At the r2SCAN level, orthorhombic Au2 S4 Sn1 Sr1 (C2221, No. 20) shows a ΔHf of -0.84 eV per atom.